DFT results

Within transition-state theory on rev-vdW-DF2//r²SCAN+rVV10, the reaction HfCp(NMe2)3 → C11H22HfN3* + H* (by C-H scission; HfCp(NMe2)3 = (cyclopentadienyl)tris(dimethylamido)hafnium) at a full inhibitor layer of butanal (bound by butanal → C4H7O* + ½ H2; 3.8 per nm²), less one molecule per cell, on clean Ru(0001) surface (10 Pa gas pressure, 1.57 nm² cell) (remark: not checked against measurements; assumes that the H is carried off; with estimated vibrations) is found to have a log10 of the site-normalized net reaction rate in s⁻¹ at 150 °C, with competing channels neglected of -2.4, a log10 of the site-normalized net reaction rate in s⁻¹ at 250 °C, with competing channels neglected of -3.3 and a log10 of the site-normalized net reaction rate in s⁻¹ at 350 °C, with competing channels neglected of -3.8.
The reaction O-[C5H13O2Si]* + MoF6 → O-MoF5* + [C5H13O2Si]F at a full inhibitor layer of trimethoxy(propyl)silane (bound by Si(nPr)(OMe)3 + H* → SiC5H13O2* + CH4O; 2.8 per nm²) on amorphous SiO$_2$ with 4.1 OH/nm² (10 Pa gas pressure, 1.45 nm² cell) was studied in transition-state theory on HSE06-D3(BJ)//r²SCAN+rVV10 (remark: not checked against measurements; an unconfirmed saddle; one patch of a glass that a learned potential made; the slab has a lower form; with estimated vibrations), where its log10 of the site-normalized net reaction rate in s⁻¹ at 250 °C, with competing channels neglected equals -13.7, its log10 of the site-normalized net reaction rate in s⁻¹ at 400 °C, with competing channels neglected equals -10.4 and its log10 of the site-normalized net reaction rate in s⁻¹ at 550 °C, with competing channels neglected equals -8.3.
Within transition-state theory on HSE06-D3(BJ)//r²SCAN+rVV10, the reaction [C4H10O3P]H* + MoO2Cl2 → [C4H10O3P]MoOCl2(OH)* at a full inhibitor layer of butylphosphonic acid (bound by BuPO3H2 + OH* → PC4H10O3* + H2O; 4.5 per nm²), less one molecule per cell, on hydroxylated ZrO$_2$($\bar{1}$11) in the monoclinic phase, with 4.5 bridging OH/nm² (10 Pa gas pressure, 1.33 nm² cell) (remark: not checked against measurements; a chelated product may be lower; an unconfirmed saddle; the product can fall back, so it assumes a further step that takes 1 s; the reference layer relaxed to a lower form; with estimated vibrations) is found to have a log10 of the site-normalized net reaction rate in s⁻¹ at 250 °C, with competing channels neglected of -13.1, a log10 of the site-normalized net reaction rate in s⁻¹ at 400 °C, with competing channels neglected of -13.5 and a log10 of the site-normalized net reaction rate in s⁻¹ at 550 °C, with competing channels neglected of -13.7.
The reaction Hf(NMe2)4 → Hf(NMe2)3* + NMe2* (Hf(NMe2)4 = tetrakis(dimethylamido)hafnium) at a full inhibitor layer of (dimethylamino)trimethylsilane (bound by SiMe3(NMe2) → SiC4H12N* + CH3*; 0.9 per nm²) on bare a-Al$_2$O$_3$ (10 Pa gas pressure, 1.11 nm² cell) was studied in transition-state theory on rev-vdW-DF2//r²SCAN+rVV10 (remark: not checked against measurements; an unconfirmed saddle; one patch of a glass that a learned potential made; the product can fall back, so it assumes a further step that takes 1 s; with estimated vibrations), where its log10 of the site-normalized net reaction rate in s⁻¹ at 150 °C, with competing channels neglected equals -17.0, its log10 of the site-normalized net reaction rate in s⁻¹ at 250 °C, with competing channels neglected equals -17.5 and its log10 of the site-normalized net reaction rate in s⁻¹ at 350 °C, with competing channels neglected equals -17.8.
The reaction NH2* + EtSH → SEt* + NH3 (EtSH = ethanethiol) on a-Si$_3$N$_4$ with 4.3 NH$_2$/nm² and 4.3 NH/nm² (10 Pa gas pressure, 1.16 nm² cell) was studied in transition-state theory on optB88-vdW//r²SCAN+rVV10 (remark: r2SCAN+rVV10 missed its lab check on sticking probabilities; its edge-sharing tetrahedra may be unusually reactive; one patch of a glass that a learned potential made; the slab has a lower form), where its log10 of the site-normalized net reaction rate in s⁻¹ at 150 °C, with competing channels neglected equals -6.2, its log10 of the site-normalized net reaction rate in s⁻¹ at 250 °C, with competing channels neglected equals -5.1, its log10 of the site-normalized net reaction rate in s⁻¹ at 350 °C, with competing channels neglected equals -4.3 and its log10 of the site-normalized net reaction rate in s⁻¹ at 450 °C, with competing channels neglected equals -3.8.
The reaction HfCp2Me2 → Hf(C5H5)2Me* + Me* (HfCp2Me2 = bis(cyclopentadienyl)dimethylhafnium) at a full inhibitor layer of acetic acid (bound by AcOH → C2H3O2* + ½ H2; 7.4 per nm²) on clean W(110) surface (10 Pa gas pressure, 1.48 nm² cell) was studied in transition-state theory on r²SCAN+rVV10 (remark: not checked against measurements; from a constrained structure, not a true saddle; the final products' energy is unknown; with estimated vibrations), where its log10 of the site-normalized net reaction rate in s⁻¹ at 150 °C, with competing channels neglected equals -84.6, its log10 of the site-normalized net reaction rate in s⁻¹ at 250 °C, with competing channels neglected equals -69.2 and its log10 of the site-normalized net reaction rate in s⁻¹ at 350 °C, with competing channels neglected equals -58.7.
The reaction [C6H5N]H* + MoF6 → [C6H5N]MoF5* + HF at a full inhibitor layer of aniline (bound by aniline → C6H6N* + ½ H2; 4.5 per nm²), less one molecule per cell, on bare (100) face of TiN (10 Pa gas pressure, 1.78 nm² cell) was studied in transition-state theory on optB88-vdW//r²SCAN+rVV10 (remark: not checked against measurements; from a constrained structure, not a true saddle; the adsorbed precursor is ionized, so this holds only at about one per cell; the top may be a constrained point on the way into the layer; with estimated vibrations), where its log10 of the site-normalized net reaction rate in s⁻¹ at 250 °C, with competing channels neglected equals 4.2, its log10 of the site-normalized net reaction rate in s⁻¹ at 400 °C, with competing channels neglected equals 4.1 and its log10 of the site-normalized net reaction rate in s⁻¹ at 550 °C, with competing channels neglected equals 4.1.
Within transition-state theory on r²SCAN+rVV10, the reaction Ru(tmm)(CO)3 → Ru(tmm)(CO)2* + CO* (Ru(tmm)(CO)3 = tricarbonyl(trimethylenemethane)ruthenium) at a full inhibitor layer of 1-hexyne (bound by BuCCH → C6H9* + ½ H2; 6.1 per nm²) on clean Cu(111) surface (10 Pa gas pressure, 1.48 nm² cell) (remark: not checked against measurements; a surface atom is drawn up, over an unknown barrier; from a constrained structure, not a true saddle; its electronic state is in doubt; the final products' energy is unknown; with estimated vibrations) is found to have a log10 of the site-normalized net reaction rate in s⁻¹ at 150 °C, with competing channels neglected of -39.3, a log10 of the site-normalized net reaction rate in s⁻¹ at 250 °C, with competing channels neglected of -31.9 and a log10 of the site-normalized net reaction rate in s⁻¹ at 350 °C, with competing channels neglected of -26.9.
The reaction Hf(NO3)4 → HfN3O10* + NO2* (in which further bonds part too) on clean (001) surface of C54-type TiSi$_2$ (10 Pa gas pressure, 1.57 nm² cell) was studied in transition-state theory on r²SCAN+rVV10 (remark: this method missed its lab check on sticking probabilities; a lower, reacted state exists; a structure isn't fully relaxed; an upper limit; includes a rearrangement of the surface; no saddle was found; other bonds change too; the slab has a lower form), where its log10 of the site-normalized net reaction rate in s⁻¹ at 150 °C, with competing channels neglected equals 4.1, its log10 of the site-normalized net reaction rate in s⁻¹ at 250 °C, with competing channels neglected equals 4.0, its log10 of the site-normalized net reaction rate in s⁻¹ at 350 °C, with competing channels neglected equals 4.0 and its log10 of the site-normalized net reaction rate in s⁻¹ at 450 °C, with competing channels neglected equals 4.0.
Within transition-state theory on ωB97M-V//r²SCAN+rVV10, the reaction O-H* + Hf(MeCp)2Me(OMe) → O-Hf(MeCp)2Me* + MeOH (Hf(MeCp)2Me(OMe) = methoxo(methyl)bis(methylcyclopentadienyl)hafnium) at a full inhibitor layer of acetylacetone (enol) (bound by Hacac + OH* → C5H7O2* + H2O; 3.3 per nm²) on amorphous HfO2 with 6.7 OH per nm² (1.19 nm² cell, gas at 10 Pa) (remark: not checked against measurements; a higher saddle may lie on the way; a lower path may exist; a spectator ligand has slipped on or left its metal; a surface atom is drawn up, over an unknown barrier; an unconfirmed saddle; one patch of a glass that a learned potential made; with estimated vibrations) is found to have a log10 of the site-normalized net reaction rate in s⁻¹ at 150 °C, with competing channels neglected of -37.3, a log10 of the site-normalized net reaction rate in s⁻¹ at 250 °C, with competing channels neglected of -30.9 and a log10 of the site-normalized net reaction rate in s⁻¹ at 350 °C, with competing channels neglected of -26.6.
Within transition-state theory on optB88-vdW//r²SCAN+rVV10, the reaction Ru(EtCp)2 → Ru(EtCp)* + EtCp* (Ru(EtCp)2 = bis(ethylcyclopentadienyl)ruthenium) at a full inhibitor layer of butylphosphonic acid (bound by BuPO3H2 → PC4H10O3* + ½ H2; 5.9 per nm²), less one molecule per cell, on clean Mo(110) surface (10 Pa gas pressure, 1.54 nm² cell) (remark: not checked against measurements; a surface atom is drawn up, over an unknown barrier; from a constrained structure, not a true saddle; its electronic state is in doubt; the final products' energy is unknown; the reference layer relaxed to a lower form; with estimated vibrations) is found to have a log10 of the site-normalized net reaction rate in s⁻¹ at 150 °C, with competing channels neglected of -93.9, a log10 of the site-normalized net reaction rate in s⁻¹ at 250 °C, with competing channels neglected of -76.2 and a log10 of the site-normalized net reaction rate in s⁻¹ at 350 °C, with competing channels neglected of -64.2.
Within transition-state theory on optB88-vdW//r²SCAN+rVV10, the reaction O-H* + Ru(EtCp)2 → O-Ru(EtCp)* + EtCpH (Ru(EtCp)2 = bis(ethylcyclopentadienyl)ruthenium) at a full inhibitor layer of aniline (bound by aniline + OH* → C6H6N* + H2O; 3.6 per nm²) on model of the native oxide film on cobalt, wurtzite CoO(0001) with bridging OH at a surface density of 5.7 nm⁻² (10 Pa gas pressure, 1.40 nm² cell) (remark: not checked against measurements; a higher saddle may lie on the way; an unconfirmed saddle; other bonds change too; this method nearly closes the oxide's gap; with estimated vibrations) is found to have a log10 of the site-normalized net reaction rate in s⁻¹ at 150 °C, with competing channels neglected of -24.5, a log10 of the site-normalized net reaction rate in s⁻¹ at 250 °C, with competing channels neglected of -20.0 and a log10 of the site-normalized net reaction rate in s⁻¹ at 350 °C, with competing channels neglected of -17.0.
The reaction O-H* + Ru(tmm)(CO)3 → O-Ru(CO)3(tmm·H)* (Ru(tmm)(CO)3 = tricarbonyl(trimethylenemethane)ruthenium) at a full inhibitor layer of aniline (bound by aniline + OH* → C6H6N* + H2O; 3.9 per nm²), less one molecule per cell, on amorphous Ta$_2$O$_5$ with 4.7 OH/nm² (10 Pa gas pressure, 1.27 nm² cell) was studied in transition-state theory on optB88-vdW//r²SCAN+rVV10 (remark: not checked against measurements; one patch of a glass that a learned potential made; the product can fall back, so it assumes a further step that takes 1 s; the slab has a lower form; with estimated vibrations), where its log10 of the site-normalized net reaction rate in s⁻¹ at 150 °C, with competing channels neglected equals -6.7, its log10 of the site-normalized net reaction rate in s⁻¹ at 250 °C, with competing channels neglected equals -8.0 and its log10 of the site-normalized net reaction rate in s⁻¹ at 350 °C, with competing channels neglected equals -9.0.